Within DFT-r2SCAN, YbPtAl (Pnma) is found to have a ⟨q_Bader⟩(Yb) of 1.41 e, a ⟨q_Bader⟩(Pt) of -2.95 e and a ⟨q_Bader⟩(Al) of 1.54 e. C4H16ClN8NpO6 (C2/c) was studied in r2SCAN+rVV10, where its ⟨q_Bader⟩(Np) equals 2.66 e, its ⟨q_Bader⟩(C) equals 2.04 e, its ⟨q_Bader⟩(O) equals -1.20 e, its ⟨q_Bader⟩(N) equals -1.31 e, its ⟨q_Bader⟩(H) equals 0.48 e and its ⟨q_Bader⟩(Cl) equals -0.75 e. Na2Cu2ZrS4 (C2/m) was studied in DFT-r2SCAN, where its ⟨q_Bader⟩(Na) equals 0.87 e, its ⟨q_Bader⟩(Cu) equals 0.44 e, its ⟨q_Bader⟩(Zr) equals 2.14 e and its ⟨q_Bader⟩(S) equals -1.19 e. Within DFT-r2SCAN, TlGeRuO6 (P312) is found to have a ⟨q_Bader⟩(Tl) of 1.75 e, a ⟨q_Bader⟩(Ge) of 2.53 e, a ⟨q_Bader⟩(Ru) of 2.15 e and a ⟨q_Bader⟩(O) of -1.07 e. Within r2SCAN+U, Sc2HfVO6 (R3) is found to have a ⟨q_Bader⟩(Sc) of 2.08 e, a ⟨q_Bader⟩(Hf) of 2.66 e, a ⟨q_Bader⟩(V) of 1.57 e and a ⟨q_Bader⟩(O) of -1.40 e. Within DFT-r2SCAN, Zr4Ti2Zn3C3 (C2/c) is found to have a ⟨q_Bader⟩(Zr) of 1.63 e, a ⟨q_Bader⟩(Ti) of 1.50 e, a ⟨q_Bader⟩(Zn) of -1.02 e and a ⟨q_Bader⟩(C) of -2.14 e. Within DFT-r2SCAN, Ca3Mg7Sn4 (C2/m) is found to have a ⟨q_Bader⟩(Ca) of 1.36 e, a ⟨q_Bader⟩(Mg) of 1.11 e and a ⟨q_Bader⟩(Sn) of -2.96 e. Zr6GaSb2 (P-62m) was studied in DFT-r2SCAN, where its ⟨q_Bader⟩(Zr) equals 0.96 e, its ⟨q_Bader⟩(Ga) equals -1.96 e and its ⟨q_Bader⟩(Sb) equals -1.89 e. Within r2SCAN+rVV10, Ba4GaAs4 (P42/nmc) is found to have a ⟨q_Bader⟩(Ba) of 1.32 e, a ⟨q_Bader⟩(Ga) of 0.46 e and a ⟨q_Bader⟩(As) of -1.43 e. Ti3MnCo2 (P4/mmm) was studied in DFT-r2SCAN, where its ⟨q_Bader⟩(Ti) equals 1.27 e, its ⟨q_Bader⟩(Mn) equals -1.24 e and its ⟨q_Bader⟩(Co) equals -1.28 e. Sc2Ga2Al (Fdd2) was studied in DFT-r2SCAN, where its ⟨q_Bader⟩(Sc) equals 1.45 e, its ⟨q_Bader⟩(Ga) equals -1.58 e and its ⟨q_Bader⟩(Al) equals 0.27 e. Ba2CrN3 (P-1) was studied in DFT-r2SCAN, where its ⟨q_Bader⟩(Ba) equals 1.43 e, its ⟨q_Bader⟩(Cr) equals 1.59 e and its ⟨q_Bader⟩(N) equals -1.48 e. Pb2ZrTiO6 (PZT 50/50) (R3) was studied in DFT-r2SCAN, where its ⟨q_Bader⟩(Pb) equals 1.40 e, its ⟨q_Bader⟩(Zr) equals 2.65 e, its ⟨q_Bader⟩(Ti) equals 2.31 e and its ⟨q_Bader⟩(O) equals -1.29 e. Within r2SCAN+rVV10, RbCoNpS3 (P21/m) is found to have a ⟨q_Bader⟩(Rb) of 0.83 e, a ⟨q_Bader⟩(Co) of 0.66 e, a ⟨q_Bader⟩(Np) of 1.94 e and a ⟨q_Bader⟩(S) of -1.14 e. NiPd4Ag (P4/mmm) was studied in DFT-r2SCAN, where its ⟨q_Bader⟩(Ni) equals 0.36 e, its ⟨q_Bader⟩(Pd) equals -0.12 e and its ⟨q_Bader⟩(Ag) equals 0.13 e. Within r2SCAN+U, FrMoF4 (P4/mbm) is found to have a ⟨q_Bader⟩(Fr) of 0.95 e, a ⟨q_Bader⟩(Mo) of 2.19 e and a ⟨q_Bader⟩(F) of -0.78 e.